Simulation summary

| formula | space group | case | method | result |
|---|---|---|---|---|
| HfMoO₈TiZr | P222 | +0.8% [010] uniaxial strain | sX-LDA | maximum local spin moment 1.777 μB |
| CSc₆ | P3̄1m | - | r²SCAN+SOC | formation enthalpy -0.20 eV/atom |
| AuGeInSe₄ | I4̄ | - | r2SCAN meta-GGA | formation enthalpy -0.37 eV/atom |
| ordered NbWS₂.₅Se₁.₅ | P3m1 | pressurized to 3 GPa | rev-vdW-DF2 | mean atomic volume 18.3 Å^3/atom |